First-principles data

When a neutral Mg vacancy in CaMg2Au2 (space group #123) (supercell size: 30 atoms) is calculated with AM05, the DOS within ~0.4 eV of EF is 0.442 states/eV per atom.
We ran rSCAN on TaMo2C2 (space group #127) and found that its DOS within ~0.4 eV of EF is 0.556 states/eV per atom.
We ran optB88-vdW on 2H-Ag and found that its DOS within ~0.4 eV of EF is 0.288 states/eV per atom.
When a neutral Au vacancy in Y4AuGaO (space group #11) (supercell size: 28 atoms) is calculated with vdW-DF-C09, the DOS within ~0.4 eV of EF is 0.594 states/eV per atom.
When Ti5Co3 (space group #123) is calculated with OFR2, the DOS within ~0.4 eV of EF is 0.805 states/eV per atom, the spin polarization P close to the Fermi level is 15.11 % and the largest atomic spin magnetic moment is 0.830 μ_B.
We ran PBEsol on a neutral Ba vacancy (14-fold site) in Ba4Ag2O (space group P21/m) (28-atom cell) and found that its DOS within ~0.4 eV of EF is 0.696 states/eV per atom.
We ran vdW-DF2 on Hg substituting for Al (2-fold site) in FeAl5 (space group I4/mcm) (1 in 40) and found that its DOS within ~0.4 eV of EF is 0.593 states/eV per atom.
When neutral O at an interstitial site in Ta2Fe3Co (space group #166) (supercell size: 24 atoms) is calculated with r2SCAN, the DOS within ~0.4 eV of EF is 1.005 states/eV per atom, the spin polarization P close to the Fermi level is 1.41 %, the net μ_spin per cell is 30.24 μ_B and the largest atomic spin magnetic moment is 2.528 μ_B.
When Si-site As in Nb4AlSiC2 (space group #187) (1-in-4 replacement) is calculated with HSE06, the DOS within ~0.4 eV of EF is 0.260 states/eV per atom.
When Al substituting for Ge in Mg3IrGa3Ge2 (space group P31m) (1 in 6) is calculated with r2SCAN, the DOS within ~0.4 eV of EF is 0.310 states/eV per atom.
We ran PBEsol on Si-site In in C54 TiSi2 (1-in-24 replacement) and found that its DOS within ~0.4 eV of EF is 0.398 states/eV per atom.
When Zr6N2O (space group #58) is calculated with HISS, the DOS within ~0.4 eV of EF is 0.468 states/eV per atom.
We ran HLE17 on neutral antisite Sr on the Mg sublattice (next to 8 Mg, 2 Sr and 2 Zn) in SrMg4Zn (space group #51) (supercell size: 24 atoms) and found that its DOS within ~0.4 eV of EF is 0.507 states/eV per atom.
When Pt2Se3Te (space group #1) is calculated with BEEF-vdW, the DOS within ~0.4 eV of EF is 0.307 states/eV per atom.
We ran HSE06 on orthorhombic CaVO3 (space group Pnma) and found that its DOS within ~0.4 eV of EF is 0.269 states/eV per atom.
We ran vdW-DF-cx on Sr2MgCu3As4 (space group P-4m2) and found that its DOS within ~0.4 eV of EF is 0.172 states/eV per atom.
We ran optB88-vdW on a neutral Te vacancy (site 3 of 5) in Hf3Sn2Se5Te5 (space group P1) (30-atom cell) and found that its DOS within ~0.4 eV of EF is 0.251 states/eV per atom.
When Gd substituting for La in La3Pt2CuIn3 (space group P31m) (1 in 9) is calculated with HISS, the DOS within ~0.4 eV of EF is 0.408 states/eV per atom, the spin polarization P close to the Fermi level is -1.13 %, the net μ_spin per cell is 7.166 μ_B and the largest atomic spin magnetic moment is 7.126 μ_B.
When a neutral Mg vacancy in Ba5Sr5Mg2 (space group #12) (supercell size: 36 atoms) is calculated with r2SCAN, the DOS within ~0.4 eV of EF is 1.364 states/eV per atom.
When Th2Pd2In (space group #127) is calculated with r2SCAN, the DOS within ~0.4 eV of EF is 0.658 states/eV per atom.
We ran LDA on neutral antisite Rh on the Pd sublattice in RuRh6Pd (space group #123) (supercell size: 32 atoms) and found that its DOS within ~0.4 eV of EF is 1.261 states/eV per atom.
When Hf-site Nb in HfTiInAl (space group #99) (1-in-8 replacement) is calculated with HSE06, the DOS within ~0.4 eV of EF is 0.502 states/eV per atom.
When Au-site Cu in Pt3Au2 (space group #164) (1-in-14 replacement) is calculated with HSE06, the DOS within ~0.4 eV of EF is 0.637 states/eV per atom.
We ran r2SCAN+D3(BJ)-ATM+SOC on Ca2Mg3Ir (space group P63/mmc) and found that its DOS within ~0.4 eV of EF is 0.564 states/eV per atom.